Q: What does ωB97X-D3(BJ) give for the gas-phase protolysis Al(CH3CH(CH3)O)(CH3)2 + N2H4 → Al(NH2NH)(CH3)2 + CH3CH(CH3)OH?
A: The Al-N bond length in the first product (bond formed by the reaction) is 1.84 angstrom, the Al-N Mayer BO (bond formed, product 1) is 1.37, the partial atomic charge (Hirshfeld) on Al in product 1 is 0.52 e, the distance between the newly bonded H and O atoms in the second product is 0.96 angstrom and the second-product Mayer bond order for the newly created H–O bond is 0.98.